{"formula": "monoclinic ordered Ag2TiSe0.5S0.5Te2", "sg": "Cm, monoclinic", "xc": "PBEsol", "remark": "doubtful: the cell and its end members may not have kept one structure", "mixing enthalpy with respect to Cmc21 Ag2TiSeTe2 and Cmc21 Ag2TiSTe2 [meV atom⁻¹]": 41.63}